Simulation summary

isolated V atom on free-standing monolayer 1H-MoS2 with one Re-for-Mo substitution, adsorption site, 81-atom periodic sheet; HSE06+rVV10 on r2SCAN+rVV10 geometries; HOMO energy referenced to vacuum at the atom-bearing face: -4.62 eV; lowest unoccupied molecular orbital (LUMO) energy with respect to the vacuum on the atom's side of the sheet: -3.88 eV
one Zr atom on free-standing monolayer 1H-WS2 with a vacancy of one W and all its six S neighbours, where it lands, in a periodic sheet of 74 atoms; r2SCAN+rVV10; HOMO energy referenced to vacuum at the atom-bearing face: -5.56 eV; lowest unoccupied molecular orbital (LUMO) energy with respect to the vacuum on the atom's side of the sheet: -5.26 eV
one Hf atom on free-standing monolayer 1H-WSe2 with two neighbouring Se vacancies in the upper face, where it lands from above, in a periodic sheet of 79 atoms; r2SCAN+rVV10; HOMO energy referenced to vacuum at the atom-bearing face: -4.95 eV; lowest unoccupied molecular orbital (LUMO) energy with respect to the vacuum on the atom's side of the sheet: -3.88 eV
Ca/1H-MoSe2 free-standing monolayer with a four-Se vacancy cluster made of two adjacent empty columns (one Ca atom), adsorption site, 77-atom periodic sheet; r2SCAN+rVV10; HOMO energy referenced to vacuum at the atom-bearing face: -4.84 eV; lowest unoccupied molecular orbital (LUMO) energy with respect to the vacuum on the atom's side of the sheet: -4.19 eV
single Cd atom on freestanding 1T-PtS2 monolayer with one S vacancy in the top S layer, adsorption from the upper side, 47 sheet atoms per supercell; r2SCAN+rVV10; HOMO energy referenced to vacuum at the atom-bearing face: -5.45 eV; lowest unoccupied molecular orbital (LUMO) energy with respect to the vacuum on the atom's side of the sheet: -4.74 eV
one Y atom on free-standing monolayer 1H-MoSe2 with two neighbouring empty Se columns, where it lands, in a periodic sheet of 77 atoms; HSE06+rVV10 on r2SCAN+rVV10 geometries; HOMO energy referenced to vacuum at the atom-bearing face: -5.03 eV; lowest unoccupied molecular orbital (LUMO) energy with respect to the vacuum on the atom's side of the sheet: -3.92 eV
one Pb atom on free-standing monolayer 1H-MoS2 with three empty S columns about one ring, where it lands, in a periodic sheet of 75 atoms; HSE06+rVV10 on r2SCAN+rVV10 geometries; HOMO energy referenced to vacuum at the atom-bearing face: -6.02 eV; lowest unoccupied molecular orbital (LUMO) energy with respect to the vacuum on the atom's side of the sheet: -4.66 eV
one Sr atom on a substrate-free InSe single layer with an isolated Se vacancy in the uppermost Se plane, adsorption from the upper side, 63 sheet atoms per supercell; r2SCAN+rVV10; HOMO energy referenced to vacuum at the atom-bearing face: -4.30 eV; lowest unoccupied molecular orbital (LUMO) energy with respect to the vacuum on the atom's side of the sheet: -3.33 eV
one Cs atom on suspended single-layer 1T-PtSe2 with a closest-spaced pair of V_Se, one per face, adsorption site, 46-atom periodic sheet; r2SCAN+rVV10; HOMO energy referenced to vacuum at the atom-bearing face: -4.27 eV; lowest unoccupied molecular orbital (LUMO) energy with respect to the vacuum on the atom's side of the sheet: -3.77 eV
one Ga atom on free-standing monolayer 1H-MoTe2 with one Mo vacancy, where it lands, in a periodic sheet of 62 atoms; HSE06+rVV10 on r2SCAN+rVV10 geometries; HOMO energy referenced to vacuum at the atom-bearing face: -4.80 eV; lowest unoccupied molecular orbital (LUMO) energy with respect to the vacuum on the atom's side of the sheet: -4.28 eV
one Sr atom on free-standing monolayer h-BN with a Stone-Wales defect, where it lands from above, in a periodic sheet of 72 atoms; r2SCAN+rVV10 (remark: the atom heals the defect); HOMO energy referenced to vacuum at the atom-bearing face: -3.63 eV; lowest unoccupied molecular orbital (LUMO) energy with respect to the vacuum on the atom's side of the sheet: -1.44 eV